First-principles data

Crystal, System, Functional, Remark, Result
amorphous InZnO_x (In/Zn = 1/5), "12 In atoms, sample 5, generated by quenching, no defect introduced", r2SCAN meta-GGA, "such values missed their lab check, which had only other elements; a learned potential made the glass", mean abs(C_Q) of In-115 over all sites 209 MHz; ¹¹⁵In QCC C_Q (mean magnitude over the 3 atoms with an oxygen coordination number of 5) 238 MHz; ¹¹⁵In QCC C_Q (mean magnitude over the 7 atoms with an oxygen coordination number of 6) 185 MHz
amorphous In-Ga-Zn oxide (In:Ga:Zn = 5:1:3), defect-free, r²SCAN with semicore states, "such values missed their lab check, which had only other elements; a learned potential made the glass", ¹¹⁵In ⟨abs(C_Q)⟩ (mean over 6 quenched cells) 213 MHz; average absolute indium-115 quadrupole coupling constant C_Q (smallest of 6 quenched samples) 195 MHz; largest site-averaged ¹¹⁵In C_Q magnitude among 6 quenched models 223 MHz; 1σ configurational spread of the mean ¹¹⁵In quadrupole coupling magnitude C_Q among 6 quenched configurations 10 MHz